[r²SCAN+rVV10 with HSE06 band edges] Na3Tm2InSe6 (space group C2/m), sodium on the thulium site (remark: 4f levels left out): E(-2/-1) - E_VBM = 0.70 eV, E_CBM - E(-2/-1) = 1.50 eV
[HSE06] K2NiF4-type Ca2SiO4 (space group I4/mmm), (101) surface, ending in half a plane of Ca over O, from the bulk band edges: conduction band minimum below the vacuum level = -2.03 eV
[r2SCAN] sarabauite (CaSb10O10S6), excess electron self-trapped as a small polaron (remark: The perfect crystal gains by a distortion that a defect or a carrier set off in another calculation, so it is probably unstable at 0 K, and these numbers are for the undistorted form): polaron binding energy = 0.39 eV, trap level below the conduction band edge = 1.40 eV, distortion energy E_dist = 1.01 eV
[r2SCAN] Nd2NCl3 (space group Pbcn), (110) surface plane, top layer half a layer of Cl, then Cl: surface relaxation Δz of the outer Cl atoms (relative to the slab center, outward positive) = -0.20 Å
[r2SCAN] Sr(Bi0.75Sb0.25)2O6 (space group P-31m), random-alloy phase: mixing enthalpy = 3.5 meV per atom, interaction parameter Ω = 0.084 eV per shared site, density = 6.58 g cm⁻³, relative volume deviation from Vegard's law = 0.0 %
[r2SCAN] Hf3Co2Si3 (space group Cmcm), neutral cobalt vacancy, Co-rich: formation enthalpy = 1.68 eV
[HSE06] wurtzite-derived Zn3WN4, aluminum replacing zinc, site 4b at 0.25 0.33 0.5 (remark: further charges may be stable): E(0/+1) - E_VBM = 3.42 eV, E_CBM - E(0/+1) = 0.43 eV
[HSE06] Sr3EuRhO6 (space group R-3c), (02-21) surface, ending in O over SrEuO (out of SrEuO2) and O, from the bulk band edges: conduction band minimum below the vacuum level = 1.80 eV
[r2SCAN] monoclinic HfO2, strontium replacing hafnium (remark: the host may rearrange around Sr_Hf(0)): E(-2/0) - E_VBM = 0.41 eV
[HSE06] La3AlCrS7 (space group P2_1), (10-1) surface plane, top layer 0.5 S (out of LaS), then half a layer of Cr, S, S, LaS0.5 (out of LaS) and LaS, from the bulk band edges: conduction band minimum below the vacuum level = 3.32 eV
[HSE06] BaMg2P2 (space group P-3m1), Mg on Ba's site (remark: further charges may be stable): E(0/+2) - E_VBM = 0.13 eV, E_CBM - E(0/+2) = 1.66 eV
[r²SCAN with HSE06 band edges] Sc4SeS5 (space group C2/m), Sc vacancy, site 4i at 0.49 0 0.73 (remark: further charges may be stable): E(-2/+1) - E_VBM = 0.68 eV, E_CBM - E(-2/+1) = 0.31 eV, E(-3/-2) - E_VBM = 0.81 eV, E_CBM - E(-3/-2) = 0.19 eV